Simulation summary

crystal; space group; functional; result
hexagonal Rh6SrP4; P-6m2, no. 187; r2SCAN meta-GGA; "unscreened Drude plasma energy 3.06 eV; lowest plasmon frequency 18.81 eV; opaque-surface solar absorptance α_sol 48 %; luminous transmittance of a 10 nm thick film 21 %; hyperbolic window width 0.00 eV; mean interband ε″ (800–2500 nm) 24"
hexagonal Sn2Ru3Sc3Si; P-62m, no. 189; r2SCAN meta-GGA; "unscreened Drude plasma energy 2.81 eV; smallest eigenvalue of the unscreened plasma frequency tensor 0.58 eV; lowest plasmon frequency 17.82 eV; opaque-surface solar absorptance α_sol 46 %; luminous transmittance of a 10 nm thick film 25 %; hyperbolic window width 0.31 eV"
NdCu2Ge2; I4/mmm; r2SCAN meta-GGA; "unscreened Drude plasma energy 5.16 eV; lowest plasmon frequency 15.41 eV; plasmonic figure of merit −ε′/ε″ at 633 nm 0.05; opaque-surface solar absorptance α_sol 45 %; luminous transmittance of a 10 nm thick film 29 %; hyperbolic window width 0.00 eV"
tetragonal ZnAuSc2; P4/mmm, no. 123; r2SCAN meta-GGA; "unscreened Drude plasma energy 4.17 eV; smallest eigenvalue of the unscreened plasma frequency tensor 3.06 eV; lowest plasmon frequency 12.57 eV; plasmonic figure of merit −ε′/ε″ at 633 nm 0.18; opaque-surface solar absorptance α_sol 45 %; luminous transmittance of a 10 nm thick film 40 %"
tetragonal Zn2RhMgBa; P4/mmm, no. 123; r2SCAN meta-GGA; "unscreened Drude plasma energy 4.27 eV; lowest plasmon frequency 10.21 eV; opaque-surface solar absorptance α_sol 56 %; luminous transmittance of a 10 nm thick film 38 %; hyperbolic window width 0.00 eV; mean interband ε″ (800–2500 nm) 6.5"
tetragonal AuPt2Zr2; P4/mbm, no. 127; r2SCAN meta-GGA; "unscreened Drude plasma energy 4.28 eV; smallest eigenvalue of the unscreened plasma frequency tensor 3.70 eV; lowest plasmon frequency 12.57 eV; opaque-surface solar absorptance α_sol 44 %; luminous transmittance of a 10 nm thick film 30 %; hyperbolic window width 0.00 eV"
monoclinic SnInY2; P2_1/m, no. 11; r2SCAN meta-GGA; "unscreened Drude plasma energy 3.30 eV; smallest eigenvalue of the unscreened plasma frequency tensor 2.12 eV; lowest plasmon frequency 12.86 eV; opaque-surface solar absorptance α_sol 54 %; luminous transmittance of a 10 nm thick film 33 %; hyperbolic window width 0.00 eV"
monoclinic Al2AuZr2; C2/m, no. 12; r2SCAN meta-GGA; "unscreened Drude plasma energy 3.07 eV; smallest eigenvalue of the unscreened plasma frequency tensor 2.80 eV; lowest plasmon frequency 15.44 eV; plasmonic figure of merit −ε′/ε″ at 633 nm 0.11; opaque-surface solar absorptance α_sol 45 %; luminous transmittance of a 10 nm thick film 31 %"